Calculated properties

* SiO₂ on the (0001) and (000-1) surfaces of 4H-SiC, C atom (bonded to 1 H at 1.08 Å and 3 Si at 1.86 to 1.88 Å; bonded to the added H; 3.9 Å into the 4H-SiC from the interface at the Si face (0001) of 4H-SiC) (the higher in binding energy of 2 such) at a Si vacancy with added 4 H (charge 0; 3.2 Å into the 4H-SiC from the interface at the Si face (0001) of 4H-SiC) in a stack: HSE06 hybrid DFT (remark: one small model of the interface) intrinsic-atomic-orbital (IAO) charge of C (ground state) -0.98 e